Q: What does WC give for CdZn<sub>6</sub>Se<sub>7</sub> [R3m] (remark: doubtful: it includes the strain energy of another functional's geometry)?
A: The formation energy is -0.58 eV/atom.

Task: estimate the HSE06 hybrid DFT result for IrCoAl2 [Fm-3m].
Answer: formation energy -0.83 eV/atom

Task: estimate the vdW-DF3-opt1 result for Cd<sub>3</sub>HgSe<sub>2</sub>Te<sub>2</sub> [P3m1].
Answer: formation energy -0.38 eV/atom

Q: What does SCAN give for Ti<sub>4</sub>Ga<sub>3</sub> [P6/mmm]?
A: The formation energy is -0.53 eV/atom.

Task: estimate the HSE06 hybrid DFT result for Ir<sub>4</sub>Bi<sub>4</sub>Se<sub>3</sub>S [R3].
Answer: formation energy -0.40 eV/atom

Task: estimate the PET-OMAD-S (machine-learned potential) result for Ga<sub>3</sub>AlN<sub>2</sub>As<sub>2</sub> [Cmm2].
Answer: formation energy -0.28 eV/atom

Q: What does DFT (PBEsol) give for Ag<sub>2</sub>HgGeSe<sub>4</sub> [I-4]?
A: The formation energy is -0.18 eV/atom.

Q: What does rev-vdW-DF2 give for ScHf<sub>3</sub>Zr<sub>2</sub> [P-62m]?
A: The formation energy is -0.02 eV/atom.

Task: estimate the r2SCAN+D3(BJ) result for ZrSn<sub>2</sub>S<sub>3</sub>Se<sub>3</sub> [P3m1].
Answer: formation energy -0.94 eV/atom

Task: estimate the r2SCAN+rVV10 result for CuSCO<sub>3</sub>F<sub>3</sub> [R-3] (remark: doubtful: it includes the strain energy of another functional's geometry).
Answer: formation energy -1.33 eV/atom

Task: estimate the r2SCAN+rVV10 result for MoInO4 [Cmmm] (remark: doubtful: it includes the strain energy of another functional's geometry).
Answer: formation energy -2.05 eV/atom

Q: What does r2SCAN+D3(BJ) give for silver indium sulfide (AgInS<sub>2</sub>) [P-4m2] (remark: doubtful: it includes the strain energy of another functional's geometry)?
A: The formation energy is -0.61 eV/atom.

Q: What does TPSS give for MnPt<sub>2</sub> [Immm] (remark: not the ground state; doubtful: it includes the strain energy of another functional's geometry)?
A: The formation energy is -0.27 eV/atom.

Task: estimate the HSE06 hybrid DFT result for WMoRu<sub>2</sub> [I4/mmm] (remark: doubtful: it includes the strain energy of another functional's geometry).
Answer: formation energy 0.09 eV/atom

Q: What does r2SCAN-L give for Nb<sub>2</sub>Fe<sub>3</sub>Co [R-3m] (remark: doubtful: it includes the strain energy of another functional's geometry)?
A: The formation energy is -0.08 eV/atom.

Task: estimate the HSE06 hybrid DFT result for La<sub>2</sub>Ag<sub>3</sub>Cu [Cm].
Answer: formation energy -0.26 eV/atom

Q: What does PET-OMAD-S (machine-learned potential) give for AgZnGaS<sub>3</sub> [Cm]?
A: The formation energy is -0.61 eV/atom.

Task: estimate the r2SCAN meta-GGA result for WCo [Pmma].
Answer: formation energy 0.21 eV/atom

Q: What does HSE06 hybrid DFT give for LaPt3Al2 [P6/mmm] (remark: doubtful: it includes the strain energy of another functional's geometry)?
A: The formation energy is -1.28 eV/atom.

Q: What does r2SCAN meta-GGA give for Mn3FeRh2 [P4/mmm]?
A: The formation energy is -0.20 eV/atom.

Q: What does DFT (PBEsol) give for AlScCu2S3Se [P1]?
A: The formation energy is -0.95 eV/atom.

Task: estimate the SevenNet-l3i5 (machine-learned potential) result for lead dioxide (PbO<sub>2</sub>) [I4<sub>1</sub>/amd].
Answer: formation energy -0.77 eV/atom
Experimentally, PbO2 (plattnerite, P42/mnm) has a formation enthalpy of -277.4 kJ/mol (298.15 K).

Q: What does DFT (PBEsol) give for AgInAu<sub>2</sub> [Pmm2]?
A: The formation energy is -0.09 eV/atom.

Task: estimate the DFT (PBEsol) result for Ba<sub>4</sub>AgAu<sub>3</sub>As<sub>2</sub>P<sub>2</sub> [Imm2] (remark: doubtful: it relaxed to a cell whose proportions differ from the given one's by over 8%).
Answer: formation energy -0.90 eV/atom